Simulation summary

Task: estimate the r²SCAN result for the (0 1 0) facet of monoclinic SnGeTe2 (Cm) (8.6 Å film).
Answer: electron affinity 3.95 eV